Simulation summary

DD-RSH-CAM run on monoclinic ZrO2 [P21/c], Pb on Zr's site (remark: this charge state isn't settled) finished: distance from the Pb atom to its nearest neighbour, O (charge +2) = 2.08 Å, displacement of the Pb atom from the lattice site (charge +2) = 0.23 Å, distance from the Pb atom to its nearest neighbour, O (charge 0) = 2.10 Å, displacement of the Pb atom from the lattice site (charge 0) = 0.04 Å, distance from the Pb atom to its nearest neighbour, O (charge -2) = 2.25 Å, displacement of the Pb atom from the lattice site (charge -2) = 0.13 Å
DD-RSH-CAM run on β-Ga₂O₃ [C2/m], Pb(Ga) defect, 4i lattice site, nearest-neighbour shell of 6 O atoms, mean separation 2.00 Å finished: distance from the Pb atom to its nearest neighbour, O (charge +1) = 2.08 Å, displacement of the Pb atom from the lattice site (charge +1) = 0.04 Å, distance from the Pb atom to its nearest neighbour, O (charge -1) = 2.28 Å, displacement of the Pb atom from the lattice site (charge -1) = 0.24 Å
r²SCAN run on ordered Hf₀.₅Zr₀.₅O₂ [P1̄], Pb(Hf) defect, alloy with ordered site occupancies (remark: this charge state isn't settled) finished: distance from the Pb atom to its nearest neighbour, O (charge +2) = 2.08 Å, displacement of the Pb atom from the lattice site (charge +2) = 0.14 Å
DD-RSH-CAM run on wurtzite ZnO [P63mc], Pb on Zn's site finished: distance from the Pb atom to its nearest neighbour, O (charge +2) = 2.02 Å, displacement of the Pb atom from the lattice site (charge +2) = 0.03 Å, distance from the Pb atom to its nearest neighbour, O (charge +1) = 2.14 Å, displacement of the Pb atom from the lattice site (charge +1) = 0.04 Å, distance from the Pb atom to its nearest neighbour, O (charge 0) = 2.23 Å, displacement of the Pb atom from the lattice site (charge 0) = 0.09 Å
HSE06 run on B-Ta₂O₅ [C2/c], Pb(Ta) defect finished: distance from the Pb atom to its nearest neighbour, O (charge -3) = 2.22 Å, displacement of the Pb atom from the lattice site (charge -3) = 0.19 Å